Computed values

The reaction H(surface) + 1/2 F2(g) → F(surface) + 1/2 H2(g) on Si(110), with one H on each top Si atom, after replacing 4.8 H per nm² by F (1.25 nm² cell) was studied in HSE06//r2SCAN+rVV10 (remark: r2SCAN+rVV10 missed its lab check on metals), where its mean reaction energy (from zero up to this coverage) equals -3.71 eV.
Within r2SCAN+rVV10, the reaction O(surface) + Cl2(g) → 2 Cl(surface) + 1/2 O2(g) on initially bare monoclinic HfO2(-111), after replacing 5.3 O per nm² by 2 Cl each (1.31 nm² cell) (remark: not checked against measurements; a rebuilt layer, which a real surface needn't reach) is found to have a mean reaction energy (from zero up to this coverage) of -0.55 eV.